Calculated properties

BaYAgSe3 [Cmcm]
functional: r²SCAN and r²SCAN+rVV10
highest polar LO phonon frequency: 214 cm-1

La3Si3Cl2 [C2/m, No. 12], hole carriers
functional: r²SCAN+SOC
remark: The undoped crystal's own electrons and holes change the coefficient by 10 μV/K or more up to 10²¹ per cm³ at 300 K, up to 10²¹ at 600 K and up to 10²¹ at 900 K, and the second set's often at heavier doping and lower temperature too. Those values, of which some even have their sign reversed, hang on the overlap, and on giving electrons and holes the same relaxation time. r2SCAN can close a real gap. HSE06 gives these bands no gap
thermopower at 900 K for a doping level of 1e+18 cm⁻³: -29 μV K⁻¹
thermopower at 900 K for a doping level of 1e+19 cm⁻³: -29 μV K⁻¹
thermopower at 900 K for a doping level of 1e+20 cm⁻³: -30 μV K⁻¹
thermopower at 900 K for a doping level of 1e+21 cm⁻³: -36 μV K⁻¹

Ca2CdP2 [Cmc21, No. 36]
functional: r²SCAN
Frohlich constant for electrons: 0.899
stabilisation energy of the electron polaron: 33 meV
electron effective mass including polaronic renormalisation: 0.54 m₀
Fröhlich electron-phonon coupling parameter for holes: 0.845
polaron binding energy Ep (holes): 31 meV
polaron mass for holes: 0.51 m₀

Ba2FeF6 [Cmce, No. 64]
functional: r²SCAN+U and HSE06
band center of the strongest IR absorption: 277 cm-1
intensity of the strongest infrared line: 292 km/mol
sum of IR intensities: 2011 km/mol
highest polar LO phonon frequency: 528 cm-1